{"formula": "ZrNbB3", "sg": "Cmcm", "xc": "r2SCAN", "zirconium electric field gradient (Vzz) [×10²¹ V/m²]": 3.48, "ηQ(Zr)": 0.08, "Zr NQCC (absolute value) [MHz]": 14.8, "highest Zr NQR frequency [MHz]": 4.43, "niobium electric field gradient (Vzz) [×10²¹ V/m²]": 5.65, "ηQ(Nb)": 0.12}
{"formula": "Mg2Rh5BeB2", "sg": "P4/mbm", "xc": "r2SCAN", "magnesium electric field gradient (Vzz) [×10²¹ V/m²]": -0.68, "ηQ(Mg)": 0.02, "Mg NQCC (absolute value) [MHz]": 3.26, "highest Mg NQR frequency [MHz]": 0.979, "beryllium electric field gradient (Vzz) [×10²¹ V/m²]": 0.04, "ηQ(Be)": 0.00}
{"formula": "NbAuGaAl", "sg": "Pmmm", "xc": "r2SCAN", "niobium electric field gradient (Vzz) [×10²¹ V/m²]": 1.60, "ηQ(Nb)": 0.47, "Nb NQCC (absolute value) [MHz]": 12.4, "highest Nb NQR frequency [MHz]": 2.03, "gallium electric field gradient (Vzz) [×10²¹ V/m²]": 9.61, "ηQ(Ga)": 0.11}
{"formula": "KPuVBr6", "sg": "P-31c", "xc": "r2SCAN+U", "potassium electric field gradient (Vzz) [×10²¹ V/m²]": -0.52, "ηQ(K)": 0.21, "K NQCC (absolute value) [MHz]": 0.751, "highest K NQR frequency [MHz]": 0.378, "vanadium electric field gradient (Vzz) [×10²¹ V/m²]": -0.189, "ηQ(V)": 0.82}
{"formula": "SrCuP", "sg": "P63/mmc", "xc": "r2SCAN", "strontium electric field gradient (Vzz) [×10²¹ V/m²]": -2.89, "ηQ(Sr)": 0.00, "Sr NQCC (absolute value) [MHz]": 21.3, "highest Sr NQR frequency [MHz]": 3.55, "copper electric field gradient (Vzz) [×10²¹ V/m²]": 12.5, "ηQ(Cu)": 0.00}
{"formula": "Nb3VC2As2", "sg": "P3m1", "xc": "r2SCAN", "vanadium electric field gradient (Vzz) [×10²¹ V/m²]": 0.85, "ηQ(V)": 0.00, "V NQCC (absolute value) [MHz]": 1.07, "highest V NQR frequency [MHz]": 0.228}
{"formula": "Sc2Zr2BiAs", "sg": "I4mm", "xc": "r2SCAN", "zirconium electric field gradient (Vzz) [×10²¹ V/m²]": 1.77, "ηQ(Zr)": 0.67, "Zr NQCC (absolute value) [MHz]": 7.55, "highest Zr NQR frequency [MHz]": 2.11, "bismuth electric field gradient (Vzz) [×10²¹ V/m²]": 8.16, "ηQ(Bi)": 0.00}
{"formula": "NaTl2SbCl6", "sg": "P21/c", "xc": "r2SCAN+rVV10", "sodium electric field gradient (Vzz) [×10²¹ V/m²]": 0.157, "ηQ(Na)": 0.95, "Na NQCC (absolute value) [MHz]": 0.395, "highest Na NQR frequency [MHz]": 0.225, "thallium electric field gradient (Vzz) [×10²¹ V/m²]": -3.29, "ηQ(Tl)": 0.44}
{"formula": "Nb4Ru7Ge6", "sg": "Im-3m", "xc": "r2SCAN", "niobium electric field gradient (Vzz) [×10²¹ V/m²]": 19.3, "ηQ(Nb)": 0.00, "Nb NQCC (absolute value) [MHz]": 150, "highest Nb NQR frequency [MHz]": 24.9, "germanium electric field gradient (Vzz) [×10²¹ V/m²]": -0.36, "ηQ(Ge)": 0.00}
{"formula": "La2Fe2O3S2", "sg": "I4/mmm", "xc": "r2SCAN", "lanthanum electric field gradient (Vzz) [×10²¹ V/m²]": 7.18, "ηQ(La)": 0.00, "La NQCC (absolute value) [MHz]": 35.7, "highest La NQR frequency [MHz]": 7.66, "iron electric field gradient (Vzz) [×10²¹ V/m²]": 8.59, "ηQ(Fe)": 0.10}
{"formula": "FeCo2Al8", "sg": "Immm", "xc": "r2SCAN", "iron electric field gradient (Vzz) [×10²¹ V/m²]": -3.20, "ηQ(Fe)": 0.52, "cobalt electric field gradient (Vzz) [×10²¹ V/m²]": 3.83, "ηQ(Co)": 0.38, "Co NQCC (absolute value) [MHz]": 38.9, "highest Co NQR frequency [MHz]": 8.22}
{"formula": "CaLaNi2Pt6B2", "sg": "Cmmm", "xc": "r2SCAN", "calcium electric field gradient (Vzz) [×10²¹ V/m²]": 2.25, "ηQ(Ca)": 0.15, "Ca NQCC (absolute value) [MHz]": 2.22, "highest Ca NQR frequency [MHz]": 0.475, "lanthanum electric field gradient (Vzz) [×10²¹ V/m²]": 9.17, "ηQ(La)": 0.08}
{"formula": "BiInSe", "sg": "Pnma", "xc": "r2SCAN+rVV10", "bismuth electric field gradient (Vzz) [×10²¹ V/m²]": -10.3, "ηQ(Bi)": 0.54, "Bi NQCC (absolute value) [MHz]": 105, "highest Bi NQR frequency [MHz]": 17.1, "indium electric field gradient (Vzz) [×10²¹ V/m²]": -13.5, "ηQ(In)": 0.09}
{"formula": "ε-oxovanadium(V) phosphate", "sg": "Cc", "xc": "r2SCAN", "vanadium electric field gradient (Vzz) [×10²¹ V/m²]": 1.84, "ηQ(V)": 0.85, "V NQCC (absolute value) [MHz]": 2.31, "highest V NQR frequency [MHz]": 0.457, "phosphorus electric field gradient (Vzz) [×10²¹ V/m²]": -1.24, "ηQ(P)": 0.87}
{"formula": "ZrNiPd", "sg": "C2/m", "xc": "r2SCAN", "zirconium electric field gradient (Vzz) [×10²¹ V/m²]": -0.98, "ηQ(Zr)": 0.26, "Zr NQCC (absolute value) [MHz]": 4.18, "highest Zr NQR frequency [MHz]": 1.24, "nickel electric field gradient (Vzz) [×10²¹ V/m²]": -5.92, "ηQ(Ni)": 0.32}
{"formula": "SrZnGaAl2", "sg": "I4mm", "xc": "r2SCAN", "strontium electric field gradient (Vzz) [×10²¹ V/m²]": 2.24, "ηQ(Sr)": 0.00, "Sr NQCC (absolute value) [MHz]": 16.5, "highest Sr NQR frequency [MHz]": 2.76, "zinc electric field gradient (Vzz) [×10²¹ V/m²]": -2.00, "ηQ(Zn)": 0.00}
{"formula": "KAcSnO4", "sg": "I4mm", "xc": "r2SCAN", "potassium electric field gradient (Vzz) [×10²¹ V/m²]": -0.87, "ηQ(K)": 0.00, "K NQCC (absolute value) [MHz]": 1.27, "highest K NQR frequency [MHz]": 0.637, "actinium electric field gradient (Vzz) [×10²¹ V/m²]": -28.9, "ηQ(Ac)": 0.00}
{"formula": "Ti2WRu", "sg": "P4/mmm", "xc": "r2SCAN", "titanium electric field gradient (Vzz) [×10²¹ V/m²]": 0.07, "ηQ(Ti)": 0.00, "Ti NQCC (absolute value) [MHz]": 0.424, "highest Ti NQR frequency [MHz]": 0.091, "tungsten electric field gradient (Vzz) [×10²¹ V/m²]": 12.7, "ηQ(W)": 0.00}
{"formula": "Cs2Ca2P6O18·2H2O", "sg": "P21/c", "xc": "r2SCAN", "cesium electric field gradient (Vzz) [×10²¹ V/m²]": 3.72, "ηQ(Cs)": 0.53, "Cs NQCC (absolute value) [MHz]": 0.309, "highest Cs NQR frequency [MHz]": 0.064, "calcium electric field gradient (Vzz) [×10²¹ V/m²]": -2.12, "ηQ(Ca)": 0.50}
{"formula": "Cs2SbCl6", "sg": "I41/amd", "xc": "r2SCAN+rVV10", "cesium electric field gradient (Vzz) [×10²¹ V/m²]": -2.09, "ηQ(Cs)": 0.20, "Cs NQCC (absolute value) [MHz]": 0.173, "highest Cs NQR frequency [MHz]": 0.037}
{"formula": "ZrCuZn3", "sg": "P21/m", "xc": "r2SCAN", "zirconium electric field gradient (Vzz) [×10²¹ V/m²]": -2.35, "ηQ(Zr)": 0.91, "Zr NQCC (absolute value) [MHz]": 10.0, "highest Zr NQR frequency [MHz]": 2.68, "copper electric field gradient (Vzz) [×10²¹ V/m²]": 1.99, "ηQ(Cu)": 0.04}
{"formula": "Pd8Au2Al", "sg": "C2/m", "xc": "r2SCAN", "aluminum electric field gradient (Vzz) [×10²¹ V/m²]": -0.40, "ηQ(Al)": 0.53, "Al NQCC (absolute value) [MHz]": 1.41, "highest Al NQR frequency [MHz]": 0.404}
{"formula": "Ba3Pd2Ge4", "sg": "C2/m", "xc": "r2SCAN", "palladium electric field gradient (Vzz) [×10²¹ V/m²]": 8.54, "ηQ(Pd)": 0.90, "Pd NQCC (absolute value) [MHz]": 136, "highest Pd NQR frequency [MHz]": 36.7}
{"formula": "ZrTi5", "sg": "P-62m", "xc": "r2SCAN", "zirconium electric field gradient (Vzz) [×10²¹ V/m²]": 5.19, "ηQ(Zr)": 0.00, "Zr NQCC (absolute value) [MHz]": 22.1, "highest Zr NQR frequency [MHz]": 6.63}